First-principles data

Calculations on the (010) surface of orthorhombic PdSi (3.4 Å film) with r²SCAN (remark: doubtful: it includes the strain energy of another functional's geometry) yield a surface energy σ of 1.4 J/m^2.
Calculations on a neutral missing bromine atom in ordered Na3OBr0.5Cl0.5 in Fm-3m (40-atom cell, from the pure elements) with PBEsol (remark: doubtful) yield an energy of formation of 4.1 eV.
Calculations on substitutional oxygen on the fluorine site in K2PtF6 in P-3m1 (5.56% O) with PBE yield a calculated largest E_g near the Fermi energy of 1.055 eV and a calculated electronic gap between occupied and empty levels of 0.436 eV.
With PBEsol, we obtain for rutile-type NiF2 (remark: not the ground state; doubtful) a calculated largest E_g near the Fermi energy of 0.467 eV and a calculated electronic gap between occupied and empty levels of 0.467 eV. In experiments on it, the band gap is 9.0 eV.
With LDA, we obtain for substitutional gallium on the aluminum site (site 1 of 2) in CdAl2S4 in I-4 (1 in 10) a substitutional energy of 1.0 eV.
Calculations on substitutional hafnium on the titanium site (site 1 of 2) in Ti3CN2 in C2/m (1 in 15) with PBEsol yield a substitutional energy of 0.3 eV.
Calculations on substitutional nitrogen on the oxygen site in Na2MoO4 in I41/amd (1 in 16) with PBE yield a total magnetization of the cell of 1 μB and a max. atomic spin moment m_s of 0.840 μB.
With rev-vdW-DF2, we obtain for a neutral missing niobium atom in NbPtSSe3 in P3m1 (24-atom cell) a N(E) within ~0.4 eV of E_F of 0.368 states/eV per atom.
With r2SCAN+rVV10, we obtain for Cd substituting for Ga (site 2 of 2) in In3Ga2AlN6 in P3m1 (1 in 6) a calculated largest E_g near the Fermi energy of 0.548 eV and a calculated electronic gap between occupied and empty levels of 0.000 eV.
With r2SCAN+D4, we obtain for ordered RbO3I0.5Br0.5 in R3m a V/N of 18 A^3/atom.
Calculations on a 2D sheet of B2PN with HSE06 yield an ionization potential of 5.6 eV.
With PBEsol, we obtain for a neutral Te vacancy (next to 3 Sb and 3 Te) in GeSb2Te4 in R-3m (28-atom cell) a N(E) within ~0.4 eV of E_F of 0.519 states/eV per atom.